Computed values

When S-site As in wurtzite MgS in P6₃mc, No. 186 (doped with 2.78% arsenic) is calculated with r2SCAN meta-GGA, the unit-cell parameter a is 4.040 Å, the c-axis length is 6.429 Å, the average distance from the dopant site to its 4 nearest neighbors is 2.595 Å and the change in average atomic volume is 0.620 %.

When Zr3TiPt4Si4 in Pm is calculated with r2SCAN meta-GGA, the unit-cell parameter a is 6.568 Å, the unit-cell edge length b is 3.882 Å and the c-axis length is 7.515 Å.

We ran HSE06 hybrid DFT on InAlS3 in Cm and found that its computed band gap is 1.9 eV.

When monoclinic Ni₃In₂Bi₂(001) in C2/m, No. 12 (15.4 Å thick) is calculated with DFT-LDA, the E_vac − EF is 4.2 eV.